With DFT-r2SCAN, we obtain for monoclinic Y₆As₂P₃Se (space group C2/m) a ⟨V_Bader⟩(Y) of 15.3 Å3, a ⟨V_Bader⟩(As) of 33.2 Å3, a ⟨V_Bader⟩(P) of 31.2 Å3 and a ⟨V_Bader⟩(Se) of 31.8 Å3.
With DFT-r2SCAN, we obtain for Ti6ON5 (space group C2/m) a ⟨V_Bader⟩(Ti) of 7.9 Å3, a ⟨V_Bader⟩(O) of 11.0 Å3 and a ⟨V_Bader⟩(N) of 11.3 Å3.
Calculations on PaFe4P12 (space group Im-3) with DFT-r2SCAN yield a ⟨V_Bader⟩(Pa) of 18.2 Å3, a ⟨V_Bader⟩(Fe) of 9.8 Å3 and a ⟨V_Bader⟩(P) of 14.6 Å3.
Calculations on Ca2Cu2Au (space group C2/m) with DFT-r2SCAN yield a ⟨V_Bader⟩(Ca) of 15.0 Å3, a ⟨V_Bader⟩(Cu) of 24.4 Å3 and a ⟨V_Bader⟩(Au) of 29.5 Å3.
Calculations on cubic rubidium hexaboride (space group Pm3̄m) with DFT-r2SCAN yield a ⟨V_Bader⟩(Rb) of 19.8 Å3 and a ⟨V_Bader⟩(B) of 9.6 Å3.
Calculations on monoclinic potassium calcium beryllium chloride (KCaBeCl₅) (space group C2/c) with r2SCAN+rVV10 yield a ⟨V_Bader⟩(K) of 22.1 Å3, a ⟨V_Bader⟩(Ca) of 13.1 Å3, a ⟨V_Bader⟩(Be) of 1.9 Å3 and a ⟨V_Bader⟩(Cl) of 34.4 Å3.
With r2SCAN+rVV10, we obtain for triclinic Ag₂PSe₅ (space group P1) a ⟨V_Bader⟩(Ag) of 20.9 Å3, a ⟨V_Bader⟩(P) of 18.4 Å3 and a ⟨V_Bader⟩(Se) of 27.2 Å3.
With r2SCAN+rVV10, we obtain for monoclinic copper scandium telluride (CuScTe₂) (space group P2/m) a ⟨V_Bader⟩(Cu) of 15.1 Å3, a ⟨V_Bader⟩(Sc) of 11.9 Å3 and a ⟨V_Bader⟩(Te) of 37.0 Å3.
With DFT-r2SCAN, we obtain for tetragonal Na₅CuO₂S (space group P4/mmm) a ⟨V_Bader⟩(Na) of 9.8 Å3, a ⟨V_Bader⟩(Cu) of 32.2 Å3, a ⟨V_Bader⟩(O) of 18.8 Å3 and a ⟨V_Bader⟩(S) of 43.9 Å3.
Calculations on K4MnNp3Te8 (space group R-3m) with r2SCAN+rVV10 yield a ⟨V_Bader⟩(K) of 22.4 Å3, a ⟨V_Bader⟩(Mn) of 15.3 Å3, a ⟨V_Bader⟩(Np) of 23.5 Å3 and a ⟨V_Bader⟩(Te) of 48.6 Å3.
With DFT-r2SCAN, we obtain for tetragonal intermetallic ScAg₂Au (space group I4̄m2) a ⟨V_Bader⟩(Sc) of 10.9 Å3, a ⟨V_Bader⟩(Ag) of 18.9 Å3 and a ⟨V_Bader⟩(Au) of 23.3 Å3.
With DFT-r2SCAN, we obtain for tetragonal intermetallic TiCrPd₆ (space group P4/mmm) a ⟨V_Bader⟩(Ti) of 9.4 Å3, a ⟨V_Bader⟩(Cr) of 11.1 Å3 and a ⟨V_Bader⟩(Pd) of 16.3 Å3.
With DFT-r2SCAN, we obtain for Mg2PdPt (space group I4/mmm) a ⟨V_Bader⟩(Mg) of 5.3 Å3, a ⟨V_Bader⟩(Pd) of 23.1 Å3 and a ⟨V_Bader⟩(Pt) of 28.5 Å3.
Calculations on CaBO2(OH) (space group P21/c) with DFT-r2SCAN yield a ⟨V_Bader⟩(Ca) of 12.0 Å3, a ⟨V_Bader⟩(H) of 1.3 Å3, a ⟨V_Bader⟩(B) of 1.6 Å3 and a ⟨V_Bader⟩(O) of 16.2 Å3.
With r2SCAN+rVV10, we obtain for VP2O4Cl7 (space group P-1) a ⟨V_Bader⟩(V) of 7.1 Å3, a ⟨V_Bader⟩(P) of 4.5 Å3, a ⟨V_Bader⟩(O) of 15.7 Å3 and a ⟨V_Bader⟩(Cl) of 30.7 Å3.
With DFT-r2SCAN, we obtain for Ta2Fe5GaB2 (space group P4/mbm) a ⟨V_Bader⟩(Ta) of 12.8 Å3, a ⟨V_Bader⟩(Fe) of 11.1 Å3, a ⟨V_Bader⟩(Ga) of 12.8 Å3 and a ⟨V_Bader⟩(B) of 8.3 Å3.
With DFT-r2SCAN, we obtain for hexagonal hafnium copper telluride (Hf₆CuTe₂) (space group P6̄2m) a ⟨V_Bader⟩(Hf) of 18.1 Å3, a ⟨V_Bader⟩(Cu) of 19.1 Å3 and a ⟨V_Bader⟩(Te) of 29.1 Å3.
With DFT-r2SCAN, we obtain for ScRh3Zn2 (space group P-3m1) a ⟨V_Bader⟩(Sc) of 9.2 Å3, a ⟨V_Bader⟩(Rh) of 17.8 Å3 and a ⟨V_Bader⟩(Zn) of 11.4 Å3.
With r2SCAN+rVV10, we obtain for La2MgAlSe5 (space group Cmc21) a ⟨V_Bader⟩(La) of 22.5 Å3, a ⟨V_Bader⟩(Mg) of 6.1 Å3, a ⟨V_Bader⟩(Al) of 6.0 Å3 and a ⟨V_Bader⟩(Se) of 32.7 Å3.
With DFT-r2SCAN, we obtain for orthorhombic intermetallic SrIrIn₃ (space group Pnma) a ⟨V_Bader⟩(Sr) of 20.7 Å3, a ⟨V_Bader⟩(Ir) of 26.2 Å3 and a ⟨V_Bader⟩(In) of 25.5 Å3.
Calculations on trigonal lead bismuth telluride (Pb₅Bi₂Te₈) (space group P3̄m1) with r2SCAN+rVV10 yield a ⟨V_Bader⟩(Pb) of 27.4 Å3, a ⟨V_Bader⟩(Bi) of 28.0 Å3 and a ⟨V_Bader⟩(Te) of 40.4 Å3.
With DFT-r2SCAN, we obtain for tetragonal intermetallic Hf₂TiIn (space group I4/mmm) a ⟨V_Bader⟩(Hf) of 20.4 Å3, a ⟨V_Bader⟩(Ti) of 14.9 Å3 and a ⟨V_Bader⟩(In) of 26.6 Å3.
Calculations on monoclinic intermetallic Pt₂Bi (space group C2/m) with DFT-r2SCAN yield a ⟨V_Bader⟩(Pt) of 19.1 Å3 and a ⟨V_Bader⟩(Bi) of 24.7 Å3.
Calculations on orthorhombic intermetallic CuZn (space group Pnma) with DFT-r2SCAN yield a ⟨V_Bader⟩(Cu) of 12.6 Å3 and a ⟨V_Bader⟩(Zn) of 12.3 Å3.
With DFT-r2SCAN, we obtain for orthorhombic intermetallic ZrTaRu (space group Cmcm) a ⟨V_Bader⟩(Zr) of 13.5 Å3, a ⟨V_Bader⟩(Ta) of 17.7 Å3 and a ⟨V_Bader⟩(Ru) of 21.6 Å3.
With DFT-r2SCAN, we obtain for tetragonal intermetallic Ca₂MgSn (space group P4/mmm) a ⟨V_Bader⟩(Ca) of 16.2 Å3, a ⟨V_Bader⟩(Mg) of 28.9 Å3 and a ⟨V_Bader⟩(Sn) of 52.2 Å3.
With r2SCAN+rVV10, we obtain for C20H16N4O4 (space group P-1) a ⟨V_Bader⟩(C) of 9.5 Å3, a ⟨V_Bader⟩(H) of 4.9 Å3, a ⟨V_Bader⟩(O) of 17.4 Å3 and a ⟨V_Bader⟩(N) of 13.1 Å3.
With DFT-r2SCAN, we obtain for orthorhombic lanthanum iron germanide (La₃Fe₂Ge₇) (space group Cmmm) a ⟨V_Bader⟩(La) of 21.6 Å3, a ⟨V_Bader⟩(Fe) of 14.1 Å3 and a ⟨V_Bader⟩(Ge) of 22.1 Å3.
Calculations on monoclinic C₅H₅ClCuN₂O₃ (space group C2/c) with r2SCAN+rVV10 yield a ⟨V_Bader⟩(Cu) of 11.2 Å3, a ⟨V_Bader⟩(C) of 8.0 Å3, a ⟨V_Bader⟩(O) of 16.7 Å3, a ⟨V_Bader⟩(N) of 12.4 Å3, a ⟨V_Bader⟩(H) of 4.0 Å3 and a ⟨V_Bader⟩(Cl) of 30.8 Å3.
Calculations on Ti3Cu3O (space group Fd-3m) with DFT-r2SCAN yield a ⟨V_Bader⟩(Ti) of 10.9 Å3, a ⟨V_Bader⟩(Cu) of 14.9 Å3 and a ⟨V_Bader⟩(O) of 9.7 Å3.
With r2SCAN+rVV10, we obtain for monoclinic C₆H₆BrNO₂ (space group P2₁/c) a ⟨V_Bader⟩(C) of 9.3 Å3, a ⟨V_Bader⟩(H) of 4.4 Å3, a ⟨V_Bader⟩(O) of 16.6 Å3, a ⟨V_Bader⟩(N) of 13.7 Å3 and a ⟨V_Bader⟩(Br) of 40.7 Å3.
With DFT-r2SCAN, we obtain for monoclinic lanthanum magnesium germanide (LaMg₃Ge₂) (space group C2/m) a ⟨V_Bader⟩(La) of 25.5 Å3, a ⟨V_Bader⟩(Mg) of 8.8 Å3 and a ⟨V_Bader⟩(Ge) of 41.4 Å3.